{"compound": "LiSr2AgO4", "space_group": "P4/mmm", "method": "HSE", "frequency of the lowest Γ-point optical mode (negative values denote imaginary frequencies) [cm-1]": 95.75}
{"compound": "In2Ga2BAs5", "space_group": "I-4m2", "system": "uniaxial strain ∥ [110]: +4.5%", "method": "GGA-PBEsol", "remark": "without LO-TO splitting", "highest-frequency Γ mode without LO–TO splitting [cm-1]": 496}